Simulation summary

formula	case	functional	remark	result
the reaction C2H4* → 2 CH2* on Si-terminated Mo3Si(110)	-	rev-vdW-DF2	-	breaking C–C bond length in the transition state 2.06 angstrom; absolute value of the transition-state imaginary frequency, frozen slab 471 1/cm; net Bader charge on the adsorbate in the activated complex -1.32 e; zero-point energy contribution to the forward activation barrier -0.07 eV
CCHCCHCO* dissociation into CHCCHC* and CO* on Ir(111)	-	rev-vdW-DF2	-	breaking C–C bond length in the transition state 2.01 angstrom; absolute value of the transition-state imaginary frequency, frozen slab 625 1/cm; net Bader charge on the adsorbate in the activated complex -0.73 e; zero-point energy contribution to the forward activation barrier -0.08 eV
CH₂CH* dissociation into CH₂* and CH* on Co(0001)	-	rev-vdW-DF2	-	breaking C–C bond length in the transition state 1.92 angstrom; absolute value of the transition-state imaginary frequency, frozen slab 505 1/cm; net Bader charge on the adsorbate in the activated complex -0.78 e; zero-point energy contribution to the forward activation barrier -0.09 eV
C₂H₆(a) → 2 CH₃(a) over the Hf/N-terminated HfN(100) facet	-	rev-vdW-DF2	the program warned about an electronic state	breaking C–C bond length in the transition state 2.06 angstrom; absolute value of the transition-state imaginary frequency, frozen slab 584 1/cm; net Bader charge on the adsorbate in the activated complex -0.56 e; zero-point energy contribution to the forward activation barrier -0.18 eV
reaction star-C4* → CCC* + C* on Si-terminated PtSi(011) (axes b < a < c)	star-C4: three bare carbon atoms around a fourth	rev-vdW-DF2	the surface itself rearranges	breaking C–C bond length in the transition state 2.18 angstrom; absolute value of the transition-state imaginary frequency, frozen slab 339 1/cm; net Bader charge on the adsorbate in the activated complex -3.39 e; zero-point energy contribution to the forward activation barrier -0.05 eV
reaction (Cp)* → CHCHCHCHCH* on Si-terminated MnP-type RhSi(011) (axes b < a < c)	-	rev-vdW-DF2	-	breaking C–C bond length in the transition state 2.73 angstrom; absolute value of the transition-state imaginary frequency, frozen slab 129 1/cm; net Bader charge on the adsorbate in the activated complex -1.28 e; zero-point energy contribution to the forward activation barrier -0.11 eV
formation of CH₂* and C2* from CH₂CC* on (021)-oriented C49-TiSi₂ with silicon termination (axis convention a < c < b)	-	rev-vdW-DF2	-	breaking C–C bond length in the transition state 2.21 angstrom; absolute value of the transition-state imaginary frequency, frozen slab 295 1/cm; net Bader charge on the adsorbate in the activated complex -2.91 e; zero-point energy contribution to the forward activation barrier -0.09 eV
CHC* → CH* + C* on Al/Ir-terminated IrAl(110)	-	rev-vdW-DF2	-	breaking C–C bond length in the transition state 2.19 angstrom; absolute value of the transition-state imaginary frequency, frozen slab 174 1/cm; net Bader charge on the adsorbate in the activated complex -2.00 e; zero-point energy contribution to the forward activation barrier -0.07 eV
the reaction chain-C6* → CCCCC* + C* on Al/Co-terminated CoAl(110)	chain-C6: a chain of bare carbon atoms	rev-vdW-DF2	-	breaking C–C bond length in the transition state 2.06 angstrom; absolute value of the transition-state imaginary frequency, frozen slab 269 1/cm; net Bader charge on the adsorbate in the activated complex -3.40 e; zero-point energy contribution to the forward activation barrier -0.04 eV
splitting of CF₃CO* into CF₃* and CO* on the (111) face of rhodium with preadsorbed oxygen at 6.0 × 10¹⁴ cm⁻²	slab cell with a surface area of 1.01 nm²	rev-vdW-DF2	the layer rearranges into a higher form than its reference, and a lower one may exist	breaking C–C bond length in the transition state 2.12 angstrom; absolute value of the transition-state imaginary frequency, frozen slab 339 1/cm; net Bader charge on the adsorbate in the activated complex -0.20 e; zero-point energy contribution to the forward activation barrier -0.07 eV
splitting of CH₂CHCH₂* into CH₂CH* + CH₂* on the mixed cobalt/silicon-terminated CoSi(100) surface	-	rev-vdW-DF2	the barrier may be too low, as DFT didn't follow the whole path	breaking C–C bond length in the transition state 2.31 angstrom; absolute value of the transition-state imaginary frequency, frozen slab 157 1/cm; net Bader charge on the adsorbate in the activated complex -1.10 e; zero-point energy contribution to the forward activation barrier -0.11 eV
elementary step CH₂C* + * → CH₂* + C* on Ru(0001)	-	rev-vdW-DF2	-	breaking C–C bond length in the transition state 2.03 angstrom; absolute value of the transition-state imaginary frequency, frozen slab 341 1/cm; net Bader charge on the adsorbate in the activated complex -0.79 e; zero-point energy contribution to the forward activation barrier -0.10 eV
dissociation of star-shaped C4* into CCC* and C* on Si-terminated TaSi₂(101̄2)	star-C4: three bare carbon atoms around a fourth	rev-vdW-DF2	the surface itself rearranges	breaking C–C bond length in the transition state 1.96 angstrom; absolute value of the transition-state imaginary frequency, frozen slab 414 1/cm; net Bader charge on the adsorbate in the activated complex -4.77 e; zero-point energy contribution to the forward activation barrier -0.07 eV
C₂H₅* dissociation into CH₃* and CH₂* on Pt(111)	-	rev-vdW-DF2	-	breaking C–C bond length in the transition state 1.91 angstrom; absolute value of the transition-state imaginary frequency, frozen slab 539 1/cm; net Bader charge on the adsorbate in the activated complex 0.05 e; zero-point energy contribution to the forward activation barrier -0.08 eV
reaction star-C4* → CCC* + C* on Ni-terminated δ-Ni2Si(100) (axes b < a < c)	star-C4: three bare carbon atoms around a fourth	rev-vdW-DF2	-	breaking C–C bond length in the transition state 2.29 angstrom; absolute value of the transition-state imaginary frequency, frozen slab 427 1/cm; net Bader charge on the adsorbate in the activated complex -3.01 e; zero-point energy contribution to the forward activation barrier -0.06 eV
splitting of CH₃C(C)CH* into CH₃CC* + CH* on the mixed aluminum/scandium-terminated Al₃Sc(111) surface	-	rev-vdW-DF2	-	breaking C–C bond length in the transition state 2.27 angstrom; absolute value of the transition-state imaginary frequency, frozen slab 92 1/cm; net Bader charge on the adsorbate in the activated complex -2.83 e; zero-point energy contribution to the forward activation barrier -0.06 eV
reaction CHC* → CH* + C* on Al-terminated θ-CuAl₂(001)	-	rev-vdW-DF2	-	breaking C–C bond length in the transition state 2.09 angstrom; absolute value of the transition-state imaginary frequency, frozen slab 310 1/cm; net Bader charge on the adsorbate in the activated complex -3.61 e; zero-point energy contribution to the forward activation barrier -0.06 eV
surface reaction CCCC(ads) → CCC(ads) + C(ads) on Ru/Si-terminated, CsCl-structured RuSi(110)	-	rev-vdW-DF2	the surface itself rearranges	breaking C–C bond length in the transition state 2.18 angstrom; absolute value of the transition-state imaginary frequency, frozen slab 348 1/cm; net Bader charge on the adsorbate in the activated complex -2.95 e; zero-point energy contribution to the forward activation barrier -0.07 eV
the reaction CCCCC* → CCCC* + C* on Si-terminated NiSi2(111)	-	rev-vdW-DF2	the surface itself rearranges	breaking C–C bond length in the transition state 2.30 angstrom; absolute value of the transition-state imaginary frequency, frozen slab 306 1/cm; net Bader charge on the adsorbate in the activated complex -3.78 e; zero-point energy contribution to the forward activation barrier -0.05 eV
elementary step CH₂C(CH)CH₂* + * → CH₂CCH₂* + CH* on tetragonal WSi₂(112) with Si termination	-	rev-vdW-DF2	the barrier may be too low, as DFT didn't follow the whole path	breaking C–C bond length in the transition state 2.22 angstrom; absolute value of the transition-state imaginary frequency, frozen slab 115 1/cm; net Bader charge on the adsorbate in the activated complex -2.95 e; zero-point energy contribution to the forward activation barrier -0.11 eV
surface reaction c-C6(ads) → chain-C6(ads) on Mo(321)	chain-C6: a chain of bare carbon atoms, ring-C6: a ring of bare carbon atoms	rev-vdW-DF2	-	breaking C–C bond length in the transition state 2.04 angstrom; absolute value of the transition-state imaginary frequency, frozen slab 397 1/cm; net Bader charge on the adsorbate in the activated complex -2.94 e; zero-point energy contribution to the forward activation barrier -0.04 eV
the reaction C2H5* → CH3* + CH2* on Ni/Si-terminated NiSi(010) (axes b < a < c)	-	rev-vdW-DF2	-	breaking C–C bond length in the transition state 2.10 angstrom; absolute value of the transition-state imaginary frequency, frozen slab 413 1/cm; net Bader charge on the adsorbate in the activated complex -0.76 e; zero-point energy contribution to the forward activation barrier -0.09 eV
the reaction CCCC* → CCC* + C* on Si-terminated IrSi(011) (axes b < a < c)	-	rev-vdW-DF2	the barrier may be too low, as DFT didn't follow the whole path	breaking C–C bond length in the transition state 2.37 angstrom; absolute value of the transition-state imaginary frequency, frozen slab 219 1/cm; net Bader charge on the adsorbate in the activated complex -1.99 e; zero-point energy contribution to the forward activation barrier -0.07 eV
ring-opening step cyclo[CCHCHCHCHCH]* -> CHCHCHCHCHC* on the Ni(111) surface	-	rev-vdW-DF2	-	breaking C–C bond length in the transition state 1.98 angstrom; absolute value of the transition-state imaginary frequency, frozen slab 383 1/cm; net Bader charge on the adsorbate in the activated complex -0.70 e; zero-point energy contribution to the forward activation barrier -0.07 eV
elementary step CHC* + * → CH* + C* on Cu(111)	-	rev-vdW-DF2	the saddle has no imaginary mode on a rigid slab	breaking C–C bond length in the transition state 2.48 angstrom; net Bader charge on the adsorbate in the activated complex -1.00 e; zero-point energy contribution to the forward activation barrier -0.06 eV
the reaction CH3C* → CH3* + C* on Si-terminated Mo5Si3(110)	-	rev-vdW-DF2	-	breaking C–C bond length in the transition state 2.05 angstrom; absolute value of the transition-state imaginary frequency, frozen slab 473 1/cm; net Bader charge on the adsorbate in the activated complex -1.56 e; zero-point energy contribution to the forward activation barrier -0.10 eV
reaction CHC* → CH* + C* on N-terminated ε-TaN(10-11)	-	rev-vdW-DF2	-	breaking C–C bond length in the transition state 2.33 angstrom; absolute value of the transition-state imaginary frequency, frozen slab 392 1/cm; net Bader charge on the adsorbate in the activated complex -1.77 e; zero-point energy contribution to the forward activation barrier -0.06 eV
the reaction cyclo[CCCHCHCH]* → CHCHCHCC* on Al-terminated RuAl(100)	-	rev-vdW-DF2	-	breaking C–C bond length in the transition state 2.35 angstrom; absolute value of the transition-state imaginary frequency, frozen slab 320 1/cm; net Bader charge on the adsorbate in the activated complex -2.52 e; zero-point energy contribution to the forward activation barrier -0.09 eV
dissociation of star-shaped C4* into CCC* and C* on Al-terminated Al₃Ti(110)	star-C4: three bare carbon atoms around a fourth	rev-vdW-DF2	-	breaking C–C bond length in the transition state 2.05 angstrom; absolute value of the transition-state imaginary frequency, frozen slab 514 1/cm; net Bader charge on the adsorbate in the activated complex -5.00 e; zero-point energy contribution to the forward activation barrier -0.07 eV
splitting of CH₃C(CH)CH* into CH₃CCH* + CH* on the mixed aluminum/rhodium-terminated RhAl(110) surface	-	rev-vdW-DF2	the saddle has no imaginary mode on a rigid slab; the barrier may be too low, as DFT didn't follow the whole path	breaking C–C bond length in the transition state 2.36 angstrom; net Bader charge on the adsorbate in the activated complex -1.71 e; zero-point energy contribution to the forward activation barrier -0.10 eV
dissociation of adsorbed CH₂CH into adsorbed CH₂ and CH on the Si-terminated CoSi₂(111) surface	-	rev-vdW-DF2	-	breaking C–C bond length in the transition state 2.35 angstrom; absolute value of the transition-state imaginary frequency, frozen slab 260 1/cm; net Bader charge on the adsorbate in the activated complex -1.74 e; zero-point energy contribution to the forward activation barrier -0.09 eV
dissociation of adsorbed CH₂CH into adsorbed CH₂ and CH on the Al-terminated Al₃Ta(110) surface	-	rev-vdW-DF2	-	breaking C–C bond length in the transition state 2.06 angstrom; absolute value of the transition-state imaginary frequency, frozen slab 479 1/cm; net Bader charge on the adsorbate in the activated complex -2.61 e; zero-point energy contribution to the forward activation barrier -0.12 eV